Calculated properties

Task: estimate the PBEsol+DMFT result for SrRhNiGa2 (space group I-4m2, #119).
Answer: largest persistent d-electron local moment in the paramagnet 0.042 μ_B, largest instantaneous d-shell moment m_inst 1.139 μ_B and quasiparticle mass renormalisation 1.094

Q: What does PBEsol+DMFT give for a neutral Ti vacancy (V_Ti) (next to 2 C and 4 N) in CrTiCN (space group P-1, #2) (32-atom simulation cell) (remark: doubtful: the cells may differ in a second way, such as a distortion that only some of them made, so their differences needn't come from the stated change)?
A: The largest persistent d-electron local moment in the paramagnet is 1.610 μ_B and the largest instantaneous d-shell moment m_inst is 2.379 μ_B.

Task: estimate the PBEsol+DMFT result for a neutral Sr interstitial in SrRuCoO6 (space group P312) (27-atom cell).
Answer: largest persistent d-electron local moment in the paramagnet 1.792 μ_B and largest instantaneous d-shell moment m_inst 2.316 μ_B

Q: What does PBEsol+DMFT give for the (100) surface of Co2NiAl (space group I-4m2) (7.3 Å film)?
A: The largest persistent d-electron local moment in the paramagnet is 1.410 μ_B, the largest instantaneous d-shell moment m_inst is 1.782 μ_B and the quasiparticle mass renormalisation is 2.837.

Q: What does PBEsol+DMFT give for PdNiCu (space group I4mm, #107)?
A: The largest persistent d-electron local moment in the paramagnet is 0.536 μ_B, the largest instantaneous d-shell moment m_inst is 1.028 μ_B and the quasiparticle mass renormalisation is 2.628.

Task: estimate the PBEsol+DMFT result for the (10-10) BaCoO2 surface (space group P3121, #152) (6.6 Å thick film).
Answer: largest persistent d-electron local moment in the paramagnet 2.842 μ_B and largest instantaneous d-shell moment m_inst 2.873 μ_B

Q: What does PBEsol+DMFT give for a substitutional Co impurity at the Mg site (Co_Mg) in chalcopyrite MgGeAs2 (1 out of 8)?
A: The largest persistent d-electron local moment in the paramagnet is 2.815 μ_B and the largest instantaneous d-shell moment m_inst is 2.872 μ_B.

Task: estimate the PBEsol+DMFT result for a substitutional Ni impurity at the Ga site (Ni_Ga) in D019 Fe3Ga (1 out of 6).
Answer: largest persistent d-electron local moment in the paramagnet 1.421 μ_B and largest instantaneous d-shell moment m_inst 2.159 μ_B

Task: estimate the PBEsol+DMFT result for WTiO4 (space group P21212, #18).
Answer: largest persistent d-electron local moment in the paramagnet 0.095 μ_B, largest instantaneous d-shell moment m_inst 1.203 μ_B and quasiparticle mass renormalisation 1.075

Q: What does PBEsol+DMFT give for the (001) surface of Ti4SnTe8 (space group F-43m) (5.6 Å film)?
A: The largest persistent d-electron local moment in the paramagnet is 0.352 μ_B and the largest instantaneous d-shell moment m_inst is 1.612 μ_B.

Q: What does PBEsol+DMFT give for TiMnFeAl (space group F-43m, #216)?
A: The largest persistent d-electron local moment in the paramagnet is 2.125 μ_B and the largest instantaneous d-shell moment m_inst is 2.691 μ_B.

Q: What does PBEsol+DMFT give for eta-carbide-type Ti4Cu2O?
A: The largest persistent d-electron local moment in the paramagnet is 0.432 μ_B and the largest instantaneous d-shell moment m_inst is 1.687 μ_B.